According to HSE06 ΔSCF on r2SCAN geometries, the $\mathrm{P_{In}}$–$\mathrm{P_{In}}$ complex in indium(III) phosphide (InP) (charge +2, atom: P with 4 P at 2.22 to 2.67 Å, part of the defect) (remark: such values missed their lab check, which had only other elements; one k-point can split like atoms by about 0.3 eV) has a core-level P 2p binding-energy shift (relative to the perfect crystal) of 2.35 eV.

According to PBEsol ΔSCF on r2SCAN geometries, the $\mathrm{V_{Ga}}$–$\mathrm{Cd_{Ga}}$ complex in gallium(III) phosphide (GaP) (charge -2, atom: P with 2 Ga at 2.39 to 2.40 Å, 1 P at 2.45 Å and 1 Cd at 2.76 Å, 1.7 Å from the defect) (remark: such values missed their lab check, which had only other elements; one k-point can split like atoms by about 0.3 eV; less sure, as charge may have moved towards the hole) has a core-level P 2p binding-energy shift (relative to the perfect crystal) of -0.40 eV.

According to PBEsol ΔSCF on r2SCAN geometries, the $\mathrm{Be_{i}}$–$\mathrm{P_{N}}$ complex in gallium(III) nitride (GaN) (charge +2, atom: P with 4 Ga at 2.20 to 2.23 Å, part of the defect) (remark: such values missed their lab check, which had only other elements) has a core-level P 2p binding-energy shift (relative to P on Ga's site at charge +2) of -4.91 eV.

According to r2SCAN ΔSCF, the $\mathrm{Sc_{Si}}$–$\mathrm{P_{C}}$ complex in 4H-carborundum (4H polytype, charge 0, on the C site with 4 Si at 1.89 Å and the Si site with 4 C at 1.88 to 1.89 Å, atom: P with 3 Si at 2.14 Å and 1 Sc at 2.43 Å, part of the defect) (remark: such values missed their lab check, which had only other elements) has a core-level P 2p binding-energy shift (relative to P on Si's site at charge +1) of -4.03 eV, an initial-state part of the P 2p shift (relative to P on Si's site at charge +1) of -3.91 eV and a final-state (screening) part of the P 2p shift (relative to P on Si's site at charge +1) of -0.12 eV.